Simulation summary

[DFT-r2SCAN] trigonal V6C5 [P3_112], T/K = 600: frequency below which heat is carried in 100 nm grains (50%) = 156 cm-1, frequency below which heat is carried in 100 nm grains (90%) = 209 cm-1
[r2SCAN+rVV10] orthorhombic CsSmSiS4 [P2_12_12_1], T/K = 600: frequency below which heat is carried in 100 nm grains (50%) = 40 cm-1, frequency below which heat is carried in 100 nm grains (90%) = 170 cm-1
[r2SCAN+U] monoclinic Ni2Si(P2O7)2 [C2/c], T/K = 300: frequency below which heat is carried in 100 nm grains (50%) = 80 cm-1, frequency below which heat is carried in 100 nm grains (90%) = 279 cm-1
[DFT-r2SCAN] tetragonal Nb2Co2GaBi [I-42d], T/K = 600: frequency below which heat is carried in 100 nm grains (50%) = 78 cm-1, frequency below which heat is carried in 100 nm grains (90%) = 176 cm-1
[DFT-r2SCAN] monoclinic Sr2Ti4O9F2 [C2/m], T/K = 300: frequency below which heat is carried in 100 nm grains (50%) = 111 cm-1, frequency below which heat is carried in 100 nm grains (90%) = 414 cm-1
[r2SCAN+U] NiV2Te2O10 [P-1], at 600 K: frequency below which heat is carried in 100 nm grains (50%) = 73 cm-1, frequency below which heat is carried in 100 nm grains (90%) = 403 cm-1
[DFT-r2SCAN] Mg2Pt3O8 [C2/m], at 300 K: frequency below which heat is carried in 100 nm grains (50%) = 94 cm-1, frequency below which heat is carried in 100 nm grains (90%) = 195 cm-1
[DFT-r2SCAN] Y6CrSi2S14 [P1], at 300 K: frequency below which heat is carried in 100 nm grains (50%) = 50 cm-1, frequency below which heat is carried in 100 nm grains (90%) = 122 cm-1